Calculated properties

## KTlBr<sub>4</sub>(011) slab [No. 62]
r2SCAN+rVV10 results
surface energy γ: 0.15 J m-2

## Ti<sub>2</sub>CrGa<sub>5</sub>(100) slab [No. 123]
r2SCAN results
surface energy γ: 1.34 J m-2

## phosphorus(V) bromide (PBr<sub>5</sub>) [No. 129], (110) face
r2SCAN+rVV10 results
surface energy γ: 0.18 J m-2

## Mn<sub>2</sub>NbSn(100) slab [No. 225]
r2SCAN results
surface energy γ: 1.49 J m-2